Q: What does DFT-r2SCAN give for BiSnAu2 (P-6m2)?
A: The calculated Eg is 0.0 eV.

Q: What does DFT-PBEsol give for PtPdGeSi (Pm)?
A: The average distance from the Pt site to its 10 nearest neighbors is 2.700 Å.

Q: What does MACE-MPA-0 (machine-learned potential) give for NaNbO3 (R3m) (+1.6% biaxial strain in the (0001) plane)?
A: The E_strain is 4.748 meV per atom and the mean biaxial stress (tension positive) is 3.549 GPa.

In the lab, Ge (Fd-3m) shows a longitudinal speed of sound of 5400 m/s, or 5.4 km/s (low frequency) and a Debye temperature of 360 K (approximate value). In the lab, Ge (cubic, Fd-3m) shows a transverse speed of sound of 3.207 km/s (0 K).
Task: estimate the DFT-PBEsol result for β-tin Ge (I41/amd).
Answer: speed of sound (longitudinal, polycrystalline) 4.509 km s⁻¹, aggregate shear-wave velocity VS 2.496 km s⁻¹ and Debye temperature ΘD from the average sound velocity 313.9 K

Task: estimate the SevenNet-0 (machine-learned potential) result for Al4As3Sb (R3m) (at 2 GPa).
Answer: lowest Γ-point phonon frequency excluding acoustic modes (imaginary reported as negative) 44.72 cm-1

Q: What does PET-OMat-S (machine-learned potential) give for VZrHfN3 (P3m1)?
A: The elastic stiffness constant C44 is 167.4 GPa, the isotropic Poisson ratio (VRH) is 0.262, the speed of sound (longitudinal, polycrystalline) is 6.676 km s⁻¹, the aggregate shear-wave velocity VS is 3.791 km s⁻¹ and the Debye temperature ΘD from the average sound velocity is 564.9 K.

Task: estimate the DFT-PBE result for GeSi5 (C2/m) (+1.2% biaxial strain in the (100) plane).
Answer: calculated Eg 0.2 eV

Q: What does MACE-MPA-0+D3(BJ) (machine-learned potential) give for SiCl3 (C2/m) (+4.5% shear strain between [010] and [100])?
A: The E_strain is 0.885 meV per atom and the shear stress is 0.188 GPa.

Task: estimate the MACE-MPA-0+D3(BJ) (machine-learned potential) result for In2Ga2SSe3 (P3m1).
Answer: lowest Γ-point phonon frequency excluding acoustic modes (imaginary reported as negative) 19.35 cm-1

Q: What does HSE06@PBE give for Cd5Pb3Te8 (Cm) (on the lattice of Cd5Hg3Te8)?
A: The calculated direct band gap is 1.442 eV.

Q: What does DFT-PBEsol give for Ga6AsSb5 (Cm)?
A: The heat of formation is -0.1 eV atom⁻¹.

Q: What does WC give for ordered Mg0.5Cd0.5Te (R3m)?
A: The calculated direct band gap is 1.359 eV.

Q: What does SevenNet-0 (machine-learned potential) give for ZnB4Ge (Pmmm) (remark: doubtful: it relaxed to a cell whose proportions differ from the given one's by over 8%)?
A: The heat of formation is 0.4 eV atom⁻¹.

Task: estimate the DFT-PBE result for ordered AlIn0.5Ga0.5O3 (P-3m1).
Answer: lattice parameter along the a axis 3.192 Å, unit-cell parameter c 11.96 Å, theoretical density 5.260 g cm⁻³, mean distance to the closest neighbouring atom 1.933 Å, shortest Ga–neighbor distance in the first coordination shell 2.086 Å and maximum first-shell Ga–neighbour separation r_max 2.086 Å

Q: What does DFT-PBE give for ordered ScIn0.5Ga0.5O3 (R3) (+1% biaxial strain in the (0001) plane)?
A: The relative change in the (0001) interplanar spacing is -0.884 %.

Q: What does GW (G0W0 from PBE) give for ordered AlP0.75As0.25 (R3m) (+4.5% shear strain between [0001] and [11-20])?
A: The calculated direct band gap is 2.771 eV.